We ran r2SCAN on a neutral K vacancy in K2NaBi [P63/mmc] (32-atom cell) (remark: doubtful: the moment doesn't fit the electron count, so bands are partly filled on this k-mesh) and found that its total spin magnetic moment of the cell is 0.615 μB and its maximum site-projected spin moment is 0.104 μB. We ran OFR2 on a neutral V_F center (site 2 of 2) in orthorhombic F₃NaNi [Cmcm] (30 atoms/cell) (remark: not the ground state) and found that its total spin magnetic moment of the cell is 11 μB and its maximum site-projected spin moment is 1.699 μB. We ran r²SCAN+rVV10 on a Pt_Ir center in monoclinic Ca₂IrNiO₆ [C2/m] (substituted fraction x = 1/4) and found that its total spin magnetic moment of the cell is 15 μB and its maximum site-projected spin moment is 1.745 μB. We ran r2SCAN on a neutral Sᵢ center in trigonal Mo₃S₅Te₃Zr [P3m1] (36 atoms/cell) (remark: doubtful) and found that its total spin magnetic moment of the cell is 1.938 μB. When Si substituting for N in Sr2H3NO6 [P-62m] (16.7% Si) is calculated with LDA, the total spin magnetic moment of the cell is 0.999 μB and the maximum site-projected spin moment is 0.040 μB. When a Cu_Ni center in ilmenite NiO₃Ti [R3̄] (dopant: Cu, 12.5%) is calculated with WC (remark: not the ground state; doubtful), the total spin magnetic moment of the cell is 13 μB and the maximum site-projected spin moment is 1.504 μB. We ran AM05 on a Nb_Ag center in trigonal AgAlS₂ [P3m1] (substituted fraction x = 1/9) and found that its total spin magnetic moment of the cell is 3.91 μB and its maximum site-projected spin moment is 1.807 μB. When a Cd_Si center in cubic N₂Si [Pa3̄] (substituted fraction x = 1/16) is calculated with r²SCAN+rVV10, the total spin magnetic moment of the cell is 2 μB and the maximum site-projected spin moment is 0.249 μB. When a neutral V_S center (site 3 of 3) in triclinic Hf₂S₃Se₅Zr₂ [P1] (24 atoms/cell) is calculated with rVV10 (remark: doubtful: the moment doesn't fit the electron count, so bands are partly filled on this k-mesh), the total spin magnetic moment of the cell is 1.3 μB and the maximum site-projected spin moment is 0.220 μB. When Bi substituting for Ge (4-fold site) in Sn2Ge3SiN8 [Imm2] (1 in 6) is calculated with LAK (remark: doubtful), the total spin magnetic moment of the cell is 0.250 μB and the maximum site-projected spin moment is 0.057 μB. We ran MS-B86bl on a neutral V_O center in trigonal BaMnO₆W [P312] (27 atoms/cell) and found that its total spin magnetic moment of the cell is 11 μB and its maximum site-projected spin moment is 3.599 μB. When a Sr_Zr center in orthorhombic CaO₃Zr (substituted fraction x = 1/8) is calculated with SOGGA11, the total spin magnetic moment of the cell is 2 μB and the maximum site-projected spin moment is 0.453 μB.